Computed values

When interstitial F at the core of the 30° Shockley partial dislocation with In core atoms in indium monophosphide [#216] (Burgers vector 1/6⟨112⟩, line along ⟨110⟩, glide plane (111), core structure: glide set, with its core atoms paired along the line, one defect per 16.7 Å of line) is calculated with r2SCAN, the nearest-neighbour distance of F in the bulk, charge state -1 is 2.41 angstrom and the q_Löwdin(F), bulk, defect charge -1 is -0.54 e.
When interstitial F at the core of the 30° Shockley partial dislocation with P core atoms in aluminum monophosphide [#216] (Burgers vector 1/6⟨112⟩, line along ⟨110⟩, glide plane (111), core structure: glide set, with its core atoms paired along the line, one defect per 15.5 Å of line) is calculated with r2SCAN, the dNN(F) at the dislocation core, q = -1 is 1.77 angstrom, the Löwdin atomic charge of F at the dislocation core (defect charge state -1) is -0.55 e, the distance of the lowest-energy site from the dislocation core centre, charge state -1 is 0.1 angstrom and the excess Voronoi volume of its most stable site in the clean dislocation core, for charge state -1 is 4.3 %.